Simulation summary

Calculations on Ca$_{4}$Zn$_{3}$CdSi$_{4}$ (Imm2, no. 44) with optB88-vdW yield a mean density of states in a window of roughly ±0.4 eV centred on E$_{F}$ of 0.275 states/eV per atom.
With PET-MAD-S 1.6 (machine-learned potential), we obtain for Sc$_{2}$Se$_{3}$ (Fddd, no. 70) a cell volume per atom of 24.2 Å^3/atom.
Calculations on Y$_{2}$CuGa (P4/mmm, no. 123) with GGA-PBEsol yield a ⟨ρλ⟩ (orientational average) of 15.93 10⁻¹⁶ Ω m², a (ρλ)_ab of 17.53 10⁻¹⁶ Ω m², a product of resistivity and electron mean free path along the c direction of 13.46 10⁻¹⁶ Ω m², a Poisson's ratio (Hill) of 0.283, a longitudinal wave speed c$_{L}$ in a polycrystal of 4.511 km/s and a polycrystalline shear wave velocity of 2.483 km/s.
Calculations on Lu$_{2}$OSeF$_{2}$ (R-3m, no. 166) (under biaxial strain of -1% in the (11-20) plane) with GGA-PBEsol yield a static ε$_{r}$ of 15.0.
With HISS, we obtain for HfZrTiSe$_{6}$ (P312, no. 149) a computed band gap of 1.04 eV.
With WC, we obtain for La6LuScO2 (Fm-3m) (+1% biaxial strain in the (001) plane, other dimensions held) a computed band gap of 0.00 eV.
With HSE, we obtain for VMoP$_{2}$ (Imm2, no. 44) a mean density of states in a window of roughly ±0.2 eV centred on E$_{F}$ of 0.403 states/eV per atom and a mean Fermi speed of 4.747 10⁵ m/s.
Calculations on MgCdZn$_{3}$Se$_{5}$ (R3m, no. 160) with GGA-PBEsol yield an electron effective mass m* of 0.10 m_0.
With PBEsol+DMFT, we obtain for NaLi$_{2}$Fe$_{3}$O$_{6}$ (C2/m, no. 12) a largest paramagnetic-state d-shell local moment at long times of 4.720 Bohr magnetons and a largest instantaneous d-shell magnetic moment of 4.745 Bohr magnetons.
With EAM (force field), we obtain for TaPdCu (P-6m2, no. 187) (remark: without LO-TO splitting) a highest optical phonon frequency at Γ of 206 cm⁻¹.
With r²SCAN, we obtain for SrCa3S4 (R-3m) an electron effective mass m* of 0.42 m_0.
Calculations on V$_{4}$GaAlN$_{2}$ (P-6m2, no. 187) with r²SCAN yield an intrinsic resistivity at 300 K of 29.3 μΩ·cm.
Calculations on Nb$_{4}$ZnSiC$_{2}$ (P-6m2, no. 187) with DFT-LDA yield a mean density of states in a window of roughly ±0.2 eV centred on E$_{F}$ of 0.439 states/eV per atom.
With HSE, we obtain for IrAgCu$_{2}$ (P4/mmm, no. 123) (at a pressure of 2.5 GPa) a computed band gap of 0.00 eV.
With GGA-PBEsol, we obtain for akimotoite (MgSiO$_{3}$) ([1-100] axis strained by +1.5%, remaining dimensions unchanged) an elastic strain energy of 2.626 meV per atom and a uniaxial tensile stress (negative in compression) of 6.266 GPa.
Calculations on D022 WNi$_{3}$ with WC yield a cell volume per atom of 11.5 Å^3/atom.